A Ga atom (neighbours O at 1.86, 1.87, 1.90, 1.95 and 2.17 Å; nearest metal In at 3.04 Å; 2.59 Å from the defect) at interstitial H (charge +1; as a hydroxyl; nearest metals Ga at 2.4 Å, Ga at 2.6 Å, Zn at 2.6 Å, Zn at 2.9 Å and Ga at 3.0 Å) in low-density amorphous InGaZnO4 (5.53 g/cm³) was studied in HSE06 on r2SCAN geometries (remark: such values missed their lab check; a learned potential made the glass), where its quadrupole coupling C_Q of ⁷¹Ga equals 30.0 MHz and its field-gradient asymmetry η equals 0.07.